Simulation summary

When a cluster of 2 Al atoms on a single layer of 1T-SnS₂ (energetically best arrangement flat on the substrate) is calculated with r2SCAN+rVV10, the minimum Al-Al interatomic distance in the cluster is 2.70 angstrom, the d_min to surface S is 2.33 angstrom, the cluster charge by Bader (QTAIM) partitioning is 2.47 e, the m_s of the cluster (Hirshfeld, net) is 0.0 Bohr magnetons and the metal–support adhesion energy of the whole cluster, with the free cluster held in its adsorbed shape (positive if bound) is 3.39 eV.